Simulation summary

compound, symmetry, method, remark, heat of formation [eV per atom]
Ag2TlBiI4Br2, P1, MACE-MPA-0+D3(BJ) (machine-learned potential), -, -0.71
FeNi5, P-6m2, DFT-PBEsol, -, 0.01
Zn4SnSiO8, F-43m, hybrid DFT (HSE06), doubtful: it includes the strain energy of another functional's geometry, -1.76
CaPb2SnTe4, P2/m, optPBE-vdW, -, -0.72
Y2Au2Zn, Cmmm, DFT (r2SCAN), -, -0.73
BaAl2S2Se2, Cccm, r2SCAN+rVV10, doubtful: it includes the strain energy of another functional's geometry, -1.65
Cs2KLaI6, Fm-3m, hybrid DFT (HSE06), -, -1.77
MgAu2Al, Fm-3m, RPA@r2SCAN, -, -0.46
Zn2GeSiN4, I-42m, DFT-PBEsol, -, -0.56
Ca2CuAuO4, P4/mmm, LAK, doubtful: it includes the strain energy of another functional's geometry, -1.85
Cs3Au2Cl, Immm, vdW-DF3-opt1, -, -0.89
WTlOBr4, C2/m, optB86b-vdW, doubtful: it includes the strain energy of another functional's geometry, -1.18
InGa6P7, R3m, r2SCAN+D3(BJ)-ATM, -, -0.48
Al4NAs2Sb, I-4, hybrid DFT (HSE06), -, -0.53
Ca2Au3Ga, Pmm2, DFT (r2SCAN), -, -0.76
LaMgSi, I41md, DFT (r2SCAN), -, -0.50